First-principles data

* Zr3Fe7B2 (space group R-3m): r²SCAN plasma frequency 1.70 eV, rms Fermi velocity 1.37 ×10⁵ m/s, resistivity times mean free path 25.9 ×10⁻¹⁶ Ω m², lowest plasma frequency 1.58 eV, highest plasma frequency 1.75 eV, resistivity times mean free path along best axis 24.6 ×10⁻¹⁶ Ω m²
* RbGdSiSe4 (space group P21): r2SCAN+rVV10 mean Bader charge (Rb) 0.83 e, mean Bader charge (Gd) 1.89 e, mean Bader charge (Si) 2.26 e, mean Bader charge (Se) -1.24 e
* AgPdSn2F11 (space group C2/m), 119Sn Mössbauer spectroscopy: r²SCAN isomer shift against CaSnO3 or SnO2 (Sn) -0.29 mm/s, quadrupole splitting (Sn) 0.97 mm/s, field gradient Vzz (Sn) -10.6 ×10²¹ V/m², field gradient's asymmetry (Sn) 0.79
* RbAcPdO3 (space group C2/m): r2SCAN with spin–orbit coupling valence spin splitting 0.00 meV, valence spin splitting coefficient α 0.00 eV Å, conduction spin splitting 0.00 meV, conduction spin splitting coefficient α 0.00 eV Å
* Mg3PdAu2Ga3 (space group P-62m): r²SCAN states at the Fermi level 0.34 per eV per atom
* La3Al2Sn4 (space group C2/m), 119Sn Mössbauer spectrum: r²SCAN mean isomer shift against CaSnO3 or SnO2 1.92 mm/s
* Y2PtAl8 (space group P4/mmm): r²SCAN calculated band gap with spin-orbit coupling 0.00 eV
* C6H20BGaO (space group P-1): r2SCAN+rVV10 formation energy -0.20 eV/atom
* HfZrPdAu (space group P4mm): r²SCAN formation energy -0.63 eV/atom
* Rb3Pu2TiSe6 (space group C2/m): r2SCAN+rVV10 electrons per atom (filled shells, Rb 4p) 6.0, band centre from the valence band top (filled shells, Rb 4p) -11.88 eV, electrons per atom (filled shells, Pu 6d) 2.0, electrons per atom (filled shells, Pu 5f) 5.3, band centre from the valence band top (filled shells, Pu 5f) -0.95 eV, electrons per atom (filled shells, Ti 3d) 2.6
* CsSrFeF6 (space group Imma): r2SCAN+U electrons per atom (filled shells, Cs 5p) 6.0, band centre from the valence band top (filled shells, Cs 5p) -4.91 eV, electrons per atom (filled shells, Fe 3d) 5.5, band centre from the valence band top (filled shells, Fe 3d) -5.25 eV, electrons per atom (filled shells, F 2p) 5.7, band centre from the valence band top (filled shells, F 2p) -2.06 eV
* BiMgO2F (space group P4mm): r2SCAN shifted to the HSE06 gap with spin–orbit coupling refractive index at long wavelengths 1.97, electronic permittivity 3.88, refractive index at 589 nm 2.03, birefringence at long wavelengths 0.161, birefringence at 589 nm 0.180, Abbe number 21
* Ca5Sn (space group Cmmm): r²SCAN states at the Fermi level per eV per atom of its element (Ca 3d) 0.48, states at the Fermi level per eV per atom of its element (Sn 5s) 0.010, states at the Fermi level per eV per atom of its element (Sn 5p) 0.19
* AgCuTiSe3 (space group P21/m): r²SCAN formation energy -0.69 eV/atom
* Tl2PuS3 (space group P21/m): r2SCAN+rVV10 electron effective mass 12.00 m_e
* Lu3SCl7 (space group P3m1): r2SCAN+rVV10 mean Bader basin volume (Lu) 13.4 Å³, mean Bader basin volume (S) 32.3 Å³, mean Bader basin volume (Cl) 32.0 Å³
* La4Bi2SbSe (space group P2/m): r2SCAN+rVV10 band centre from the Fermi level (filled shells, Se 4p) -4.13 eV
* K2PbSnTe4 (space group I-42m): r2SCAN+rVV10 electron mass (in the ab plane) 0.65 m_e, electron mass (along c) 0.19 m_e
* La8Au2Si (space group C2/m): r²SCAN absorption of a small sphere in water (400 to 700 nm) 18 μm²/μm³, absorption of a small sphere in water (700 to 1350 nm) 3.9 μm²/μm³
* Nd3Ni6Si2 (space group Im-3m): r²SCAN field gradient Vzz (Ni) 1.35 ×10²¹ V/m², field gradient's asymmetry (Ni) 0.35, quadrupole coupling size (Ni) 5.29 MHz, highest NQR line (Ni) 2.69 MHz, field gradient Vzz (Si) -1.73 ×10²¹ V/m², field gradient's asymmetry (Si) 0.00
* ordered BeSn0.5Ge0.5P2 (space group I-4): r2SCAN shifted to the HSE06 gap refractive index at long wavelengths 3.06, electronic permittivity 9.38, refractive index at 589 nm 3.39, birefringence at long wavelengths 0.078, birefringence at 589 nm 0.111, onset of direct absorption at 1 per μm 2.70 eV
* Y2CuAl7 (space group P4mm): r²SCAN nearest neighbours (Cu–Al) 2.33 Å, nearest neighbours (Al–Al) 2.48 Å, nearest neighbours (Y–Al) 3.11 Å
* Hf2ON2 (space group P1): r²SCAN elastic constant (C45) 6.5 GPa, elastic constant (C46) -0.4 GPa, elastic constant (C56) -0.7 GPa
* TmPdAs (space group Pnma): r²SCAN colour CIELAB (L*) 74, colour CIELAB (a*) -1, colour CIELAB (b*) 3, colour CIELAB (C*) 3